DFT results

PBEsol run on GaN: GaN with 2 Mg, 1 O and 2 H added, and 2 Ga and 1 N removed, in charge state −1, structure c22b07 finished: net change in energy since the start = -2.24 eV
PBEsol run on SiO2: α-quartz with 1 Al, 1 N and 1 H added, and 2 O and 1 Si removed, in charge state +2, structure 3dbebd finished: net change in energy since the start = -0.21 eV
PBEsol run on Si: silicon with 1 B, 1 N and 2 H added, and 1 Si removed, structure aa47fa finished: net change in energy since the start = -3.25 eV
PBEsol run on Al2O3: the α-Al2O3(0001) surface with 2 F, 2 O and 2 H added, structure 9fb915 finished: net change in energy since the start = -5.15 eV
PBEsol run on In2O3: In2O3 with 1 Ga, 1 O and 1 H added, and 1 In removed, in charge state +1, structure b086c6 finished: net change in energy since the start = 0.15 eV
PBEsol run on Ge: germanium with 2 C and 1 N added, and 4 Ge removed, in charge state −1, structure a82797 finished: net change in energy since the start = 0.48 eV
PBEsol run on HfO2: polar orthorhombic HfO2 with 2 Si added, and 2 Hf and 1 O removed, in charge state +2, structure 2ee438 finished: net change in energy since the start = -0.81 eV
PBEsol run on TiN: the TiN(001) surface with 2 Cl and 1 H added, and 1 Ti removed, structure f5feeb finished: net change in energy since the start = -2.38 eV
PBEsol run on SiC: 4H-SiC with 1 N added, and 1 C and 1 Si removed, in charge state −1, structure 581ffb finished: net change in energy since the start = 1.76 eV
PBEsol run on InP: the InP(110) surface with 2 O and 1 S added, structure eee3bc finished: net change in energy since the start = -0.52 eV
PBEsol run on WS2 monolayer with 2 S removed and 1 Au, 1 P and 1 W added (configuration 018710) finished: net change in energy since the start = -7.85 eV